Simulation summary

Crystal	Symmetry	Case	Functional	Remark	Result
monoclinic K5RbF6	C2/m, No. 12	-	r2SCAN	-	formation energy -2.9 eV atom⁻¹
Mo6C5	C2/m	(110) surface, 4.4 Å film	r2SCAN	doubtful: it includes the strain energy of another functional's geometry	specific surface energy 2.3 J/m²